Computed values

compound	space group	case	functional	result
Ba3Sc2P4	Pnnm	-	r2SCAN meta-GGA	formation energy -1.37 eV atom⁻¹
AgSbO3	F-43m	-	r²SCANh	magnetic moment per atom 0.00 Bohr magnetons per atom
LiTlBr4	I-4	(123) facet	r²SCAN+rVV10	surface energy per unit area 0.22 J/m^2
ilmenite-type potassium metaantimonate	-	-	r²SCAN+rVV10	calculated band gap Eg 3.62 eV
ScBN2	I-42d	-	r2SCAN meta-GGA	mass density 4.05 g/cm3; energy relative to the most stable decomposition products 499 meV/atom; cohesive energy per atom 6.23 eV atom⁻¹
MnAl2	Immm	(101) facet	r2SCAN meta-GGA	vacuum work function 4.22 eV
Rb2Mg3GeP4	C222	-	r²SCAN+rVV10	magnetic moment per atom 0.00 Bohr magnetons per atom
La2Zn3P4	Pmc21	-	r²SCAN+rVV10	magnetic moment per atom 0.00 Bohr magnetons per atom
InB	Immm	-	r2SCAN meta-GGA	formation energy 0.34 eV atom⁻¹
BaSr2MoSe6	Pca21	-	r2SCAN meta-GGA	formation energy -1.61 eV atom⁻¹
SrMg(CO3)2	R-3	(10-14) surface	r2SCAN meta-GGA	surface energy per unit area 0.50 J/m^2
SrCaHf2Ta4O12	P21/m	-	r²SCANh	cell volume per atom 12.5 Å³/atom
W2Fe6C	Pmmm	(120) facet	r2SCAN meta-GGA	surface energy per unit area 2.57 J/m^2
L10 NiPt	-	(210) facet	r2SCAN meta-GGA	surface energy per unit area 1.95 J/m^2
ScClF6	Cmcm	-	r2SCAN meta-GGA	magnetic moment per atom 0.00 Bohr magnetons per atom
SrMg5Ge3	Cmcm	-	r2SCAN meta-GGA	cell volume per atom 23.0 Å³/atom